DFT results

compound & symmetry & method & result \\
\hline
Pd$_{5}$SbSe & P4/mmm, no. 123 & DFT (r2SCAN) & distance between the nearest palladium and selenium atoms 2.58 Å; first-neighbor distance r(Pd–Pd) 2.81 Å; distance between the nearest palladium and antimony atoms 2.81 Å \\
Ga$_{6}$V$_{2}$Hf$_{3}$ & Pmmn, no. 59 & DFT (r2SCAN) & distance between the nearest vanadium and gallium atoms 2.57 Å; first-neighbor distance r(Ga–Ga) 2.59 Å; distance between the nearest hafnium and gallium atoms 2.75 Å \\
InFeZr$_{2}$ & P4/mmm, no. 123 & DFT (r2SCAN) & distance between the nearest zirconium and iron atoms 2.79 Å; distance between the nearest zirconium and indium atoms 3.11 Å \\
Cu$_{5}$Mg$_{16}$Y$_{5}$ & Cmcm, no. 63 & DFT (r2SCAN) & distance between the nearest magnesium and copper atoms 2.68 Å; distance between the nearest yttrium and copper atoms 2.96 Å; first-neighbor distance r(Mg–Mg) 2.98 Å \\
Al$_{4}$RuSc$_{5}$ & P4/mmm, no. 123 & DFT (r2SCAN) & distance between the nearest scandium and ruthenium atoms 2.78 Å; distance between the nearest scandium and aluminum atoms 2.91 Å \\
Fe$_{2}$Ca$_{3}$O$_{6}$ & I4/mmm, no. 139 & r2SCAN+U & distance between the nearest iron and oxygen atoms 1.88 Å; distance between the nearest calcium and oxygen atoms 2.23 Å \\
Au$_{2}$PdCa & R$\bar{3}$m, no. 166 & DFT (r2SCAN) & first-neighbor distance r(Au–Au) 2.74 Å; distance between the nearest palladium and gold atoms 2.76 Å; distance between the nearest calcium and gold atoms 3.17 Å; distance between the nearest calcium and palladium atoms 3.19 Å \\
GaRhGe & F$\bar{4}$3m, no. 216 & DFT (r2SCAN) & distance between the nearest rhodium and gallium atoms 2.54 Å; distance between the nearest rhodium and germanium atoms 2.54 Å \\
Y5RhS4 & I4/mmm & DFT (r2SCAN) & distance between the nearest yttrium and rhodium atoms 2.76 Å; distance between the nearest yttrium and sulfur atoms 2.78 Å \\
In$_{3}$Ti$_{3}$Sc & P6$_{3}$/m, no. 176 & DFT (r2SCAN) & distance between the nearest titanium and indium atoms 2.81 Å; distance between the nearest scandium and indium atoms 3.04 Å \\
MnIr6In5 & Cmmm & DFT (r2SCAN) & distance between the nearest iridium and indium atoms 2.73 Å; distance between the nearest manganese and iridium atoms 2.74 Å \\
ThTlRbCl$_{6}$ & P$\bar{3}$1c, no. 163 & r2SCAN+rVV10 & distance between the nearest thorium and chlorine atoms 2.69 Å; distance between the nearest thallium and chlorine atoms 3.19 Å; distance between the nearest rubidium and chlorine atoms 3.28 Å \\
Al$_{3}$MnNb$_{12}$ & Pmmm, no. 47 & DFT (r2SCAN) & first-neighbor distance r(Nb–Nb) 2.51 Å; distance between the nearest niobium and aluminum atoms 2.87 Å; distance between the nearest niobium and manganese atoms 2.87 Å \\
C7H4Cl2O & P21/c & r2SCAN+rVV10 & distance between the nearest carbon and hydrogen atoms 1.08 Å; distance between the nearest carbon and oxygen atoms 1.22 Å; first-neighbor distance r(C–C) 1.38 Å; distance between the nearest carbon and chlorine atoms 1.73 Å \\
MnB4O7 & Cmcm & r2SCAN+U & distance between the nearest boron and oxygen atoms 1.42 Å; distance between the nearest manganese and oxygen atoms 2.13 Å \\
FeTi$_{4}$N$_{2}$ & Cmcm, no. 63 & DFT (r2SCAN) & distance between the nearest titanium and nitrogen atoms 2.07 Å; distance between the nearest titanium and iron atoms 2.37 Å \\